Task: estimate the r²SCAN+rVV10 result for tetragonal YZn12 [I4/mmm, tetragonal].
Answer: formation energy -0.22 eV/atom

Task: estimate the hybrid DFT (HSE06) result for SrCdGe2O6 [R3].
Answer: theoretical band gap 3.81 eV